Crystal	Case	Theory	Computed band gap with spin-orbit coupling, negative for an overlap [eV]
orthorhombic FeS<sub>2</sub>	temperature: 600, doping: 21	r2SCAN's bands with HSE06's correction to the gap (with spin-orbit coupling)	2.22